DFT results

Trichloro(cyclopentadienyl)hafnium adsorbed on a full inhibitor layer of acetic acid (bound by AcOH + OH* → C2H3O2* + H2O; 6.7 per nm²), less one molecule per cell, on a-HfO2 (6.7 OH/nm²) (supercell area 1.19 nm², p_gas = 10 Pa) was studied in transition-state theory on ωB97M-V//r²SCAN+rVV10 (remark: not checked against measurements; one patch of a glass that a learned potential made; with estimated vibrations), where its log10 of the equilibrium fractional coverage by the intact molecule, ignoring reactions (250 °C) equals -1.8. Within optB88-vdW//r²SCAN+rVV10, tricarbonyl(trimethylenemethane)ruthenium adsorbed on a full inhibitor layer of dichlorodimethylsilane (bound by SiMe2Cl2 → SiC2H6Cl* + Cl*; 1.7 per nm²), less one molecule per cell, on clean (100) surface of TiN (1.78 nm² surface unit cell) (remark: not checked against measurements; its electronic state is in doubt) is found to have a molecular adsorption energy (negative if bound) of -1.16 eV. Within transition-state theory on ωB97M-V//r²SCAN+rVV10, the reaction O-[C3H9Si]* + Al(iBu)3 → O-Al(iBu)2* + [C3H9Si]iBu (Al(iBu)3 = triisobutylaluminium) at a full inhibitor layer of (dimethylamino)trimethylsilane (bound by SiMe3(NMe2) + H* → SiC3H9* + C2H7N; 2.8 per nm²), less one molecule per cell, on a-SiO2 (4.1 OH/nm²) (supercell area 1.45 nm², p_gas = 10 Pa) (remark: not checked against measurements; one patch of a glass that a learned potential made; the slab has a lower form; with estimated vibrations) is found to have a log10 of the rate constant of the reaction from the adsorbed state in s⁻¹ (250 °C) of -11.3.